Computed values

Task: estimate the the study of a defect in HSE06 (with r2SCAN+rVV10's lattice and size correction) result for tungsten in an interstitial position in triclinic ReTe2 [P-1].
Answer: defect's donor level by HSE06, below the conduction-band bottom 0.53 eV, defect's acceptor level by HSE06, above the valence-band top 0.57 eV and defect's deepest level by HSE06, from the nearer band edge 0.33 eV

Task: estimate the the study of a defect in HSE06 (with r2SCAN's lattice and size correction) result for a cerium-on-lanthanum substitution in orthorhombic La2WO6 [Pmn2_1].
Answer: defect's donor level by HSE06, below the conduction-band bottom 1.86 eV, defect's acceptor level by HSE06, above the valence-band top 3.84 eV and defect's deepest level by HSE06, from the nearer band edge 1.86 eV

Q: What does the study of a defect in HSE06 (with r2SCAN's lattice and size correction) give for Mn on Zn's site in Ag2Zn3F8 [C2/m]?
A: The defect's donor level by HSE06, below the conduction-band bottom is 2.24 eV and the defect's deepest level by HSE06, from the nearer band edge is 1.36 eV.

Q: What does the study of a defect in HSE06 (with r2SCAN's lattice and size correction) give for a vanadium-on-strontium substitution in scheelite SrWO4?
A: The defect's donor level by HSE06, below the conduction-band bottom is 3.02 eV, the defect's acceptor level by HSE06, above the valence-band top is 5.66 eV and the defect's deepest level by HSE06, from the nearer band edge is 3.02 eV.

Task: estimate the a hydrogen-like model (on r2SCAN+rVV10's band mass) result for a chlorine-on-tellurium substitution in rhombohedral Ge4Te3Se [R3m] (remark: a hydrogen-like estimate).
Answer: defect's donor level by HSE06, below the conduction-band bottom 0.00 eV and defect's deepest level by HSE06, from the nearer band edge 0.00 eV

Q: What does the study of a defect in HSE06 (with r2SCAN+rVV10's lattice and size correction) give for Ti on Sn's site in ZrSnO3 [R-3]?
A: The defect's donor level by HSE06, below the conduction-band bottom is 0.65 eV and the defect's deepest level by HSE06, from the nearer band edge is 1.21 eV.

Q: What does the study of a defect in HSE06 (with r2SCAN's lattice and size correction) give for Os on Sr's site in Sr5Ga6O14 [P21/c]?
A: The defect's donor level by HSE06, below the conduction-band bottom is 1.91 eV, the defect's acceptor level by HSE06, above the valence-band top is 4.06 eV and the defect's deepest level by HSE06, from the nearer band edge is 1.91 eV.

Q: What does the study of a defect in HSE06 (with r2SCAN+rVV10's lattice and size correction) give for Nb on In's site in SrIn2Te2Se2 [Cccm]?
A: The defect's donor level by HSE06, below the conduction-band bottom is 0.99 eV and the defect's deepest level by HSE06, from the nearer band edge is 0.99 eV.

Task: estimate the a hydrogen-like model (on r2SCAN's band mass) result for Lu on Cd's site in Cd2OTe [I-42d] (remark: a hydrogen-like estimate).
Answer: defect's donor level by HSE06, below the conduction-band bottom 0.00 eV and defect's deepest level by HSE06, from the nearer band edge 0.00 eV

Task: estimate the the study of a defect in HSE06 (with r2SCAN's lattice and size correction) result for a potassium-on-barium substitution in tetragonal BaSrTi2O6 [I4mm].
Answer: defect's donor level by HSE06, below the conduction-band bottom 2.95 eV, defect's acceptor level by HSE06, above the valence-band top 0.44 eV and defect's deepest level by HSE06, from the nearer band edge 0.44 eV

Task: estimate the the study of a defect in HSE06 (with r2SCAN+rVV10's lattice and size correction) result for a titanium-on-bismuth substitution in monoclinic BiInTe3 [P2_1/m].
Answer: defect's donor level by HSE06, below the conduction-band bottom 0.31 eV and defect's deepest level by HSE06, from the nearer band edge 0.31 eV

Task: estimate the the study of a defect in HSE06 (with r2SCAN's lattice and size correction) result for a phosphorus-on-tin substitution in orthorhombic Ti3Sn2O10 [Cmm2].
Answer: defect's donor level by HSE06, below the conduction-band bottom 0.51 eV and defect's deepest level by HSE06, from the nearer band edge 0.51 eV